Calculations on a V_O + NH complex near the a-Al<sub>2</sub>O<sub>3</sub>/a-InGaZnO<sub>4</sub> interface (0.4 Å into the amorphous Al2O3 from interface 2) with HISS (remark: one site in one model; includes a wider rearrangement of the stack; an unsure charge correction; a lower structure may be missing; the passivant doesn't stay bonded at the defect; not checked against measurements) yield a binding energy with respect to a gas-phase NH radical, positive when bound, with charge q = +2 before and after of 1.59 eV, a binding energy of NH relative to the isolated radical (Fermi energy at the a-InGaZnO<sub>4</sub> valence-band maximum, positive if favourable) of 6.67 eV and a binding energy relative to an isolated NH radical (positive if bound) with the Fermi level at midgap of amorphous InGaZnO<sub>4</sub> of 3.12 eV.
Calculations on the oxygen vacancy after NH addition in the near-interface region of an all-amorphous SiO<sub>2</sub>-on-InGaZnO<sub>4</sub> stack (model #2) (2.3 Å into the amorphous InGaZnO4 from interface 1) with HSE06 (remark: one site in one model; includes a wider rearrangement of the stack; not checked against measurements) yield a binding energy with respect to a gas-phase NH radical, positive when bound, with charge q = 0 before and after of 5.11 eV.
Calculations on an O vacancy with added NH near the interface of amorphous Al2O3 on amorphous In3GaZn2O8 (0.4 Å into the amorphous Al2O3 from interface 1) with HSE06 (remark: one site in one model; not checked against measurements) yield a binding energy with respect to a gas-phase NH radical, positive when bound, with charge q = 0 before and after of 6.07 eV.
With HISS, we obtain for an O vacancy with added NH near the interface of amorphous HfO2 on amorphous In2O3 (6.5 Å into the amorphous In2O3 from interface 1) (remark: one site in one model; a lower structure may be missing; the passivant doesn't stay bonded at the defect; not checked against measurements) a binding energy with respect to a gas-phase NH radical, positive when bound, with charge q = +2 before and after of 2.56 eV, a binding energy of NH relative to the isolated radical (Fermi energy at the a-In<sub>2</sub>O<sub>3</sub> valence-band maximum, positive if favourable) of 2.56 eV and a binding energy relative to an isolated NH radical (positive if bound) with the Fermi level at midgap of amorphous In<sub>2</sub>O<sub>3</sub> of 2.56 eV.
With r2SCAN, we obtain for a V_O + NH complex near the a-HfO<sub>2</sub>/a-In<sub>3</sub>GaZn<sub>2</sub>O<sub>8</sub> interface (0.5 Å into the amorphous In3GaZn2O8 from interface 1) (remark: one site in one model; not checked against measurements) a binding energy with respect to a gas-phase NH radical, positive when bound, with charge q = 0 before and after of 4.64 eV and a binding energy of NH relative to the free radical (Fermi energy at the a-In<sub>3</sub>GaZn<sub>2</sub>O<sub>8</sub> conduction-band minimum, positive if favourable) of 4.64 eV.
Calculations on a V_O + NH complex near the a-Al<sub>2</sub>O<sub>3</sub>/a-InGa<sub>3</sub>Zn<sub>2</sub>O<sub>8</sub> interface (0.3 Å into the amorphous InGa3Zn2O8 from interface 1) with HSE06 (remark: one site in one model; includes a wider rearrangement of the stack; a lower structure may be missing; not checked against measurements) yield a binding energy relative to an isolated NH radical (positive if bound) with the Fermi level at midgap of amorphous InGa<sub>3</sub>Zn<sub>2</sub>O<sub>8</sub> of 1.42 eV and a binding energy of NH relative to the free radical (Fermi energy at the a-InGa<sub>3</sub>Zn<sub>2</sub>O<sub>8</sub> conduction-band minimum, positive if favourable) of 4.28 eV.
Calculations on an O vacancy with added NH near the interface of amorphous HfO2 on amorphous InGa3Zn2O8 (0.7 Å into the amorphous InGa3Zn2O8 from interface 1) with HISS (remark: one site in one model; includes a wider rearrangement of the stack; the passivant doesn't stay bonded at the defect; not checked against measurements) yield a binding energy with respect to a gas-phase NH radical, positive when bound, with charge q = +1 before and after of 3.64 eV.
Calculations on an O vacancy with added NH near the interface of amorphous Al2O3 on amorphous InGaZn4O7 (0.1 Å into the amorphous Al2O3 from interface 1) with r2SCAN (remark: one site in one model; a nearby site is lower; a lower state of another sort isn't counted; a lower structure may be missing; includes a wider rearrangement of the stack; not checked against measurements) yield a binding energy with respect to a gas-phase NH radical, positive when bound, with charge q = +2 before and after of 2.91 eV and a binding energy of NH relative to the isolated radical (Fermi energy at the a-InGaZn<sub>4</sub>O<sub>7</sub> valence-band maximum, positive if favourable) of 2.91 eV.
Calculations on a regular Si-Si bond with added NH near the interface of nitrided SiO2 on Si(001) (1.2 Å into the Si from interface 1) with r2SCAN (remark: one site in one model; a lower structure may be missing; not checked against measurements) yield a binding energy with respect to a gas-phase NH radical, positive when bound, with charge q = 0 before and after of 5.07 eV, a binding energy (positive if bound) relative to a free NH radical (Fermi level at the VBM of Si) of 5.07 eV, a binding energy (positive if bound) relative to a free NH radical (Fermi level at mid-gap of Si) of 5.07 eV and a binding energy (positive if bound) relative to a free NH radical (Fermi level at the CBM of Si) of 5.07 eV.
Calculations on an O vacancy with added NH near the interface of Si4O5N2 on Si(001) (0.3 Å into the amorphous Si4O5N2 from interface 1) with HISS (remark: one site in one model; not checked against measurements) yield a binding energy with respect to a gas-phase NH radical, positive when bound, with charge q = 0 before and after of 5.78 eV, a binding energy (positive if bound) relative to a free NH radical (Fermi level at the VBM of Si) of 5.78 eV, a binding energy (positive if bound) relative to a free NH radical (Fermi level at mid-gap of Si) of 5.78 eV and a binding energy (positive if bound) relative to a free NH radical (Fermi level at the CBM of Si) of 5.78 eV.